Calculated properties

| formula | space group | system | functional | remark | result |
|---|---|---|---|---|---|
| ZrPtGe | F-43m | - | r2SCAN | signs depend on the cell's orientation | piezoelectric strain coefficient d14 5.4 pC/N |
| Sr4Ru2O9 | P321 | - | r2SCAN and HSE06 | - | longitudinal e_max 0.03 C/m2; longitudinal d_max 0.3 pC/N; highest piezoelectric d constant for shear deformation 1.0 pC/N; absolute value of the hydrostatic piezoelectric charge coefficient 0.0 pC/N; maximum g33 over all directions 2.4 mV m/N; maximum thickness-mode electromechanical coupling coefficient k_t² 0.0 % |
| Ca2Bi | I4/mmm | - | r2SCAN+rVV10 | - | a-axis CTE at 300 K 19.2 ppm/°C; linear thermal expansion coefficient αb at 300 K 19.2 ppm/°C; linear thermal expansion coefficient along the c axis at 300 K 13.4 ppm/°C |
| zinc gallate | Imma | valence-band holes | r2SCAN+SOC | - | peak τ-scaled power factor σS²/τ at 300 K 23 ×10¹⁰ W/(m K² s); peak τ-scaled power factor σS²/τ at 600 K 35 ×10¹⁰ W/(m K² s); peak τ-scaled power factor σS²/τ at 900 K 45 ×10¹⁰ W/(m K² s) |
| Ir3Cu | R-3m | - | PBEsol+SOC | - | electron–phonon coupling constant λ 0.32; relative contribution of the three lowest phonon branches to λ 31 %; superconducting critical temperature Tc 0.00 K; anisotropic superconducting transition temperature 0.00 K; phonon-enhanced Sommerfeld coefficient 9.5 mJ/(K² mol of formula units); spin-summed density of states at the Fermi energy 0.77 per eV per atom |
| BaAg2SiSe4 | I-42m | - | r2SCAN and r2SCAN+rVV10 | - | refractive index n⊥ for polarisation normal to c 2.653; refractive index nc (E ∥ c) 2.412 |
| CaTi2O5 | C2 | valence-band holes | HSE06+SOC | The holes are so heavy that they may hop rather than move in bands, which the calculation assumes | Seebeck coefficient at 900 K and a carrier concentration of 1e+18 cm⁻³ 761 μV/K; Seebeck coefficient at 900 K and a carrier concentration of 1e+19 cm⁻³ 563 μV/K; Seebeck coefficient at 900 K and a carrier concentration of 1e+20 cm⁻³ 363 μV/K; Seebeck coefficient at 900 K and a carrier concentration of 1e+21 cm⁻³ 156 μV/K |
| kappa-phase Zr9Mo4Co | - | - | r2SCAN | - | Δa/a (%) per 1% ΔV/V 0.34; axial strain εc (%) at a volume strain of 1% 0.32 |
| EuAl2Se4 | Cccm | T = 300 K | r2SCAN+rVV10 | - | cutoff frequency for 50% of the phonon heat transport in 100 nm grains 59 cm⁻¹; cutoff frequency for 90% of the phonon heat transport in 100 nm grains 188 cm⁻¹ |
| EuIBr | Pnma | - | r2SCAN+rVV10 | - | upper limit of the phonon spectrum 151 cm⁻¹; maximum longitudinal phonon frequency at the Gamma point 151 cm⁻¹; mean vibrational frequency 85 cm⁻¹; ΘD from the first moment of the phonon DOS 164 K; widest phononic band gap 0 cm⁻¹; zero-point energy (ZPE) 15.9 meV atom⁻¹ |
| RbVO2(IO3)2 | P-1 | - | r2SCAN | - | vibrational contribution to the free energy at 50 K 64 meV atom⁻¹; vibrational contribution to the free energy at 100 K 61 meV atom⁻¹; vibrational contribution to the free energy at 200 K 47 meV atom⁻¹; vibrational contribution to the free energy at 298 K 25 meV atom⁻¹; vibrational contribution to the free energy at 600 K -78 meV atom⁻¹; vibrational contribution to the free energy at 1000 K -270 meV atom⁻¹ |
| BaScSe2F | P4/mmm | - | r2SCAN | - | mean force-constant self-term for Ba 54 N/m; mean force-constant self-term for Sc 147 N/m; mean force-constant self-term for Se 89 N/m; mean force-constant self-term for F 78 N/m |